Computed values

crystal; symmetry; functional; lattice parameter a [Å]
Cu2Ni; Fm-3m; r²SCAN; 5.410